Simulation summary

rMS-RPBEl run on V-Mn-Mo compound V4MnMo3 (Im-3m, no. 229) (remark: doubtful: it includes the strain energy of another functional's geometry) finished: energy of mixing from VMo and VMn in the Pm-3m structure = 48.75 meV/atom